Calculated properties

Compound; Symmetry; Theory; Reflectivity at 450 nm [%]; Reflectivity at 550 nm [%]; Reflectivity at 633 nm [%]; Reflectivity at 650 nm [%]
La4GeSb2Te; P2/m; r2SCAN+rVV10; 34; 34; 34; 34